Calculated properties

1. Pd in place of one Al atom in the top plane of the Al/Sc-terminated Al3Sc(111) surface: BEEF-vdW on rescaled rev-vdW-DF2 geometries (remark: the same calculation in rev-vdW-DF2 missed its lab check on pure metals) substitution energy (Pd taken from solid Pd, Al returned to solid Al) -0.63 eV, segregation energy (from the like site 4.9 Å deep, negative if this site is favored) 0.21 eV
2. isolated La⁰–La⁰ atom pair, lowest electronic state found, unrestricted calculation: scalar-relativistic MP2 (remark: less sure, as one determinant describes the pair poorly; unlike r2SCAN's) net number of unpaired spins (1.3 Å apart) 0.00
3. vacuum-separated Hf0.5Zr0.5O2 (010) slab containing 6 cation planes and constructed from the antipolar orthorhombic structure (space group Pbca), indexing basis (a, b, c) = (10.0, 5.2, 5.1) Å, interleaved Hf and Zr planes, ε_∥ = +3% (biaxial), both faces bare: one-shot HSE06 on r2SCAN+rVV10 orbitals and geometries (remark: this method missed its lab check; it may have no barrier to the lower form; only metastable; the k-mesh can miss a band edge) ionisation energy (from the bulk band edge, face with the higher vacuum level) 9.40 eV, ionisation energy (from the bulk band edge, face with the lower vacuum level) 8.99 eV
4. zinc-blende InP in F-43m, Pb on In's site, charge +1, no free-carrier scattering, 1e20 defects/cm³: r2SCAN + T-matrix and Boltzmann transport (remark: this method missed its lab check on dopants that give free carriers; the defect's scattering is probably a little low) mean phonon-defect scattering rate (0.5 THz) 0.038 ns⁻¹, mean phonon-defect scattering rate (1 THz) 1.1 ns⁻¹, mean phonon-defect scattering rate (1.5 THz) 28 ns⁻¹, mean phonon-defect scattering rate (2 THz) 36 ns⁻¹, mean phonon-defect scattering rate (3 THz) 15 ns⁻¹
5. V_O near the Al2O3/Al0.25Ga0.75N(0001) interface, depth 1.1 Å in a-Al2O3 from interface 2 with the N face (000-1) of Al0.25Ga0.75N, site with 3 Al neighbours: HISS (remark: one site in one model; shallow levels aren't counted; a nearby site is lower; a lower state of another sort isn't counted; the defect moves or rebonds away from this site; a lower structure may be missing) stable charge with the Fermi level at the VBM of Al0.25Ga0.75N 2 e, stable charge with the Fermi level at the CBM of Al0.25Ga0.75N -1 e
6. clean Pt(111), one impact of a neutral 6.8 eV Xe atom, projectile launched 30° from the normal, aimed to miss one top-layer platinum atom by 1.34 Å and another by 1.09 Å, 0 K substrate, taken when the projectile feels the strongest force: PBEsol on r2SCAN geometries (remark: not checked against measurements; one trajectory, not a mean) potential energy (relative to the slab at rest and the projectile far away) 2.65 eV
7. gas-phase reaction ZnH(NEtMe) → ZnH + NEtMe: a collision-limit estimate on CCSD(T)//PBE0-D3(BJ) (remark: not checked against measurements) log10 of an upper bound on the high-pressure rate constant in s⁻¹ (200 °C) -17.0, log10 of an upper bound on the high-pressure rate constant in s⁻¹ (300 °C) -10.9, log10 of an upper bound on the high-pressure rate constant in s⁻¹ (400 °C) -6.6
8. Cl-passivated Si(001)-(2×1) with one P atom immediately below the reaction site, reaction SiCl2(g) + Cl* → SiCl3* (insertion in a surface bond) at a surface Si atom, lateral cell area of 2.36 nm²: HSE06-D3(BJ)//r2SCAN+rVV10 (remark: not checked against measurements; its electronic state is in doubt) adsorption energy before reaction (negative if bound) -0.41 eV, reaction energy (from the separated reactants to the product) -1.56 eV
9. the gas-phase ion-pair formation e⁻ + RuCl2(CO)3 → RuCl2(CO)2⁻ + CO⁺ + e⁻: PBE0-D3(BJ)//ωB97X-D3(BJ) (remark: not checked against measurements) thermochemical threshold energy at 0 K 12.20 eV
10. polar orthorhombic (Pca21) ZrO2 with Ge on 6.25% of the cation sites, (001) film at 0% biaxial strain, one quasi-random Zr30Ge2O64 cell: LDA (remark: not checked against measurements) mean static permittivity (at fixed strain) 25.8, static permittivity normal to the film (at fixed strain) 29.2, mean optical permittivity 5.44, static permittivity along the long axis a (at fixed strain) 20.4, static permittivity along b (at fixed strain) 27.8, static permittivity along the polar axis c (at fixed strain) 29.2
11. corundum (aluminum(III) oxide), H_i–Ca_Al pair, charge +2, C1 symmetry, local vibrational mode: the highest of 2, mainly a stretch of O-H: HSE06 at r2SCAN's lattice (remark: rough, as the stretch pulls hard on its neighbours) harmonic wavenumber 3410 cm-1
12. Ta (elemental tantalum) in Im-3m, no. 229, impurity-diffusion jump of one chromium atom into a neighboring tantalum vacancy, d = 2.86 Å, Δ(x, y, z) = (0.5, 0.5, 0.5) in fractional coordinates: PBEsol + a wind-force scattering model (remark: the same calculation in r2SCAN missed its lab check; the functionals differ widely; its sign is often wrong in transition metals) electron-wind coefficient K, the wind's effective charge times the resistivity (negative if pushed along the electron flow) (current along the jump) 92 μΩ cm
13. HfCp(NMe2)3 adsorbed on bare MgO(100), molecular adsorption, coverage 0.71 nm⁻²: r2SCAN+rVV10 shortest bond from adsorbate N to surface Mg 2.57 Å, largest change in Hf-N bond length on adsorption 0.081 Å, largest change in Hf-C bond length on adsorption 0.028 Å, largest change in C-N bond length on adsorption 0.019 Å
14. baddeleyite-type hafnium(IV) oxide, Sc_Hf: r2SCAN distance from the Sc atom to its nearest neighbour, O (charge 0) 2.06 Å, displacement of the Sc atom from the lattice site (charge 0) 0.12 Å
15. the aqueous cleavage of the In-P bond of InCl2(H2O)-PH2 (a cluster model of InP) by HBr, 3 further explicit waters, etchant at 1 mol/L, its parts already together, a path on which the metal first binds the new group: B3LYP-D4/C-PCM (remark: this method missed its lab check; the metal has fewer neighbors than in many solids, so may react far more easily than its film; the metal may hold too few waters; ωB97M-V's barriers on metals are below measured ones) Gibbs energy rise at 25 °C (between the two points that set ωB97M-V's barrier) 37.8 kJ/mol
16. zinc–tungsten neutral-atom pair in isolation, most stable electronic state found, E = 0 for the dissociated atoms: scalar-relativistic MP2 (remark: not checked against measurements; lacks spin-orbit coupling, which matters here; less sure, as one determinant describes the pair poorly) interaction energy (1.6 Å apart) 12.16 eV